DFT results

When PbBr2 [Pnma, orthorhombic] (+2% uniaxial strain along [100]) is calculated with HSE06@PBE, the computed smallest valence-to-conduction band gap at the same k-point is 3.378 eV.